ωB97M-V/SMD//B3LYP-D4 predicts that the Ti(OH)₃-OTi(OH)₃ cluster model of TiO₂ at the second transition state of titanium–oxygen bond scission by HF₂⁻ in aqueous medium (no further explicit waters, etchant at 1 mol/L, a path on which the metal first binds the new group; at this point: Ti-F forms) has a WBI(Ti–O_leaving) of 0.93, an IAO net charge q(Ti) of the central atom of 1.55 e, a q_IAO(leaving O) of -0.77 e and a forming-bond Ti–F Wiberg index of 0.09.

ωB97M-V/SMD//B3LYP-D4 gives the third transition state in the aqueous cleavage of the Ti-O bond of Ti(OH)3-OTi(OH)3 (a cluster model of TiO2) by oxalic acid (3 further explicit waters, etchant at 1 mol/L, a path on which the metal first binds the new group; at this point: Ti-O breaks) a WBI(Ti–O_leaving) of 0.14, an IAO net charge q(Ti) of the central atom of 1.51 e and a q_IAO(leaving O) of -0.64 e.

ωB97M-V/SMD//B3LYP-D4 predicts that the first intermediate of Ti–O bond scission in Ti(OH)₃-OTi(OH)₃ (TiO₂ cluster model) by aqueous HF₂⁻ (6 further explicit waters, etchant at 1 mol/L, a path on which the metal first binds the new group; at this point: with the bond whole and a new group other than water on the metal) has a WBI(Ti–O_leaving) of 0.76, an IAO net charge q(Ti) of the central atom of 1.42 e, a q_IAO(leaving O) of -0.77 e and a Ti-F Wiberg bond order (new bond) of 0.65.